[HSE06+D3(BJ)//r²SCAN+rVV10] Ti_2 cluster on Si(100)-(2×1) with H on both dimer atoms, one apiece, best structure found, including reacted configurations (remark: the same calculation in r2SCAN+rVV10 missed its lab check; an atom lies within the surface; includes the cost of raising sunken adatoms to the surface; it reacts with the surface, and a lower structure may well be missing): binding energy per atom against isolated adatoms (positive if bound) = 0.70 eV
[r²SCAN+rVV10] a 4-atom Ni cluster on TiN(111), with a full layer of O in the places of the next N, lowest form found, unreacted with the surface (remark: this method missed its lab check; an idealized termination): binding energy per atom against isolated adatoms (positive if bound) = 0.55 eV, energy to detach one atom as an isolated adatom = 0.78 eV, energy per atom relative to the bulk metal = 1.78 eV, binding energy per atom against free atoms (positive if bound) = 3.07 eV
[GGA-PBEsol] W_5 cluster on α-cristobalite SiO2(101) with 4.9 Si-CH3 groups per nm², putative global minimum, unreacted with the surface (remark: the same calculation in r2SCAN+rVV10 missed its lab check; rests on an intact structure that is metastable against reacting with the surface): binding energy per atom against isolated adatoms (positive if bound) = 4.85 eV, energy to detach one atom as an isolated adatom = 6.74 eV, energy to split into adsorbed clusters of 3 and 2 atoms = 7.25 eV